Calculated properties

Crystal; Symmetry; System; Functional; Remark; Surface energy [J/m2]
TiNbAlN; P6̄m2; (112̄0)-oriented surface, 6.0 Å thin film; HSE06 hybrid DFT; doubtful: it includes the strain energy of another functional's geometry; 2.30
Cu₂ZnSiSSe₃; Cm; (010)-oriented surface, 15.4 Å thin film; DFT (PBEsol); -; 0.56